First-principles data

Formula  Symmetry  Case  Functional  Remark  Net spin moment of the cell [μB]  Largest spin moment on one atom [μB]
CsRbO6Cl2  R3m  Te substituting for Cl (site 2 of 2), 1 in 6  PBE+D3  -  1  0.244
WMoS2Se2  P-6m2  Fe substituting for Mo, 1 in 4  LAK  doubtful: the moment doesn't fit the electron count, so bands are partly filled on this k-mesh  2.142  2.741
In2Ga3AlN6  P3m1  neutral Ga vacancy (site 1 of 3), 36-atom cell  DFT-PBE  doubtful: the moment doesn't fit the electron count, so bands are partly filled on this k-mesh  2.75  0.531
SnGeTiSiO8  Imm2, #44  nitrogen replacing oxygen (N_O) (next to 1 Ge, 1 Si and 1 Ti), on 1 of 24 sublattice sites  RPBE  -  1  0.839